We ran r2SCAN meta-GGA on 2D NbOClBr (NbOI2 prototype), Cl top / Br bottom (antipolar form, alternate rows of cells reversed, at the polar phase's lattice) (remark: not checked against measurements) and found that its energy relative to the polar form is 0.6 meV per 8-atom cell.